Computed values

compound	symmetry	case	functional	remark	result
intermetallic Ru4Cu3Al3	C2/m	-	DFT (LDA)	-	density of states within about 0.2 eV of the Fermi energy 0.792 states/eV per atom
ruthenium palladium germanide RuPdGe2	P21	(100)-oriented surface, d_slab = 14.5 Å	DFT-r2SCAN	-	density of states within about 0.2 eV of the Fermi energy 0.258 states/eV per atom
C54 TiGe2(100)	Fddd	d_slab = 6.3 Å	optB88-vdW	-	density of states within about 0.2 eV of the Fermi energy 0.857 states/eV per atom
PbGeSi4(11-20)	P3m1	d_slab = 4.1 Å	DFT-r2SCAN	-	density of states within about 0.2 eV of the Fermi energy 0.514 states/eV per atom
silver cadmium antimonide AgCdSb	F-43m	-	DFT-PBE	-	density of states within about 0.2 eV of the Fermi energy 0.312 states/eV per atom; ⟨vF⟩ 9.161 10⁵ m/s
copper oxide CuO	P42/mmc	(101)-oriented surface, d_slab = 10.3 Å	PBE+D3(BJ)	-	density of states within about 0.2 eV of the Fermi energy 0.622 states/eV per atom
iron carbide Fe3C2	I4/mmm	(110)-oriented surface, d_slab = 8.0 Å	DFT-PBEsol	-	density of states within about 0.2 eV of the Fermi energy 0.716 states/eV per atom; electron spin polarization in an energy window around EF -49.25 %; maximum spin magnetic moment on a single atom 2.176 μ_B
FeB-type TiSi(001)	Pnma	d_slab = 12.5 Å	DFT-PBE	-	density of states within about 0.2 eV of the Fermi energy 0.805 states/eV per atom
niobium sulfide Nb3S4	P63/m	(0001)-oriented surface, d_slab = 8.4 Å	DFT-PBEsol	-	density of states within about 0.2 eV of the Fermi energy 0.649 states/eV per atom
Ni3Zn2Sn2	C2/m	-	DFT-PBEsol	-	density of states within about 0.2 eV of the Fermi energy 0.469 states/eV per atom
intermetallic Y2Pd2Pb	P4/mbm	-	vdW-DF-cx	doubtful	density of states within about 0.2 eV of the Fermi energy 0.556 states/eV per atom
strontium iron oxide Sr3Fe2O5	Immm	(010)-oriented surface, d_slab = 3.8 Å	DFT-PBEsol	-	density of states within about 0.2 eV of the Fermi energy 0.289 states/eV per atom; electron spin polarization in an energy window around EF -98.90 %; maximum spin magnetic moment on a single atom 2.960 μ_B